Computed values

1. MgTiF6 [R-3]: r²SCAN hole mass (in the ab plane) 7.7 m_e, hole mass (along c) 6.2 m_e
2. NaCuTe [P4/nmm]: r²SCAN hole mass (in the ab plane) 0.39 m_e, hole mass (along c) 1.6 m_e
3. NbTeO5 [P1]: r²SCAN hole mass (at 20° from [1−1−1]) 0.94 m_e, hole mass (at 6° from [11−1]) 4.0 m_e, hole mass (at 23° from [101]) 9.4 m_e
4. C3H18ClLaNO13P3 [Cc]: r2SCAN+rVV10 hole mass (at 17° from the normal to the bc plane) 5.2 m_e, hole mass (along b) 21 m_e, hole mass (at 17° from c) 46 m_e
5. CsTlO [C2/m]: r2SCAN+rVV10 hole mass (at 5° from a) 0.87 m_e, hole mass (along b) 1.2 m_e, hole mass (at 5° from the normal to the ab plane) 9.4 m_e
6. C13H6O4S5 [Cm]: r2SCAN+rVV10 hole mass (at 5° from the normal to the ab plane) 1.9 m_e, hole mass (at 5° from a) 7.3 m_e
7. C2H18N18 [P-1]: r2SCAN+rVV10 hole mass (at 14° from [101]) 9.5 m_e, hole mass (at 18° from [1−1−1]) 15 m_e, hole mass (at 29° from [110]) 16 m_e
8. FrRbAt2 [R-3m]: r2SCAN+rVV10 hole mass (in the ab plane) 2.3 m_e, hole mass (along c) 2.4 m_e
9. Na3Y2NpS6 [C2/m]: r²SCAN hole mass (at 19° from the normal to the bc plane) 21 m_e, hole mass (along b) 25 m_e
10. Cu6OF11 [P1]: r²SCAN hole mass (at 22° from [110]) 3.3 m_e, hole mass (at 2° from [1−10]) 8.0 m_e
11. SrAu2(SO4)4 [C2/c]: r²SCAN hole mass (along b) 3.3 m_e, hole mass (at 7° from a) 6.0 m_e, hole mass (at 7° from the normal to the ab plane) 25 m_e
12. La2P4O13 [C222_1]: r²SCAN hole mass (along a) 1.9 m_e, hole mass (along c) 20 m_e
13. Ba2CrNbO6 [P6_3/mmc]: r2SCAN+U hole mass (in the ab plane) 5.1 m_e, hole mass (along c) 47 m_e
14. Na3La2YS6 [C2/m]: r²SCAN hole mass (normal to the ab plane) 1.1 m_e, hole mass (along b) 2.2 m_e, hole mass (along a) 2.3 m_e
15. RbLiTb2S4 [Cmcm]: r²SCAN hole mass (along c) 0.73 m_e, hole mass (along a) 2.0 m_e, hole mass (along b) 4.0 m_e
16. C13H21BrN2O [P-1]: r2SCAN+rVV10 hole mass (at 18° from a) 16 m_e, hole mass (at 11° from b) 24 m_e
17. Ra2NiN2 [I4/mmm]: r²SCAN hole mass (in the ab plane) 8.3 m_e, hole mass (along c) 46 m_e
18. CsAgOsCl6 [C2]: r2SCAN+rVV10 hole mass (along a) 1.5 m_e
19. Ba3P3O10Br [P212121]: r²SCAN hole mass (along c) 9.8 m_e, hole mass (along a) 28 m_e, hole mass (along b) 47 m_e
20. AgSbF6 [R-3]: r²SCAN hole mass (in the ab plane) 20 m_e, hole mass (along c) 6.6 m_e
21. MnF3 [P321]: r2SCAN+U hole mass (in the ab plane) 5.0 m_e, hole mass (along c) 1.2 m_e
22. Cr2O2ClF [Pmm2]: r2SCAN+U+rVV10 hole mass (along b) 0.60 m_e, hole mass (along a) 3.2 m_e, hole mass (along c) 29 m_e
23. C14H15NOS [Pc]: r2SCAN+rVV10 hole mass (at 12° from the normal to the ab plane) 3.5 m_e, hole mass (at 12° from a) 8.1 m_e, hole mass (along b) 20 m_e
24. CsIO3 [Pmn2_1]: r²SCAN hole mass (along c) 0.76 m_e, hole mass (along a) 1.2 m_e, hole mass (along b) 1.5 m_e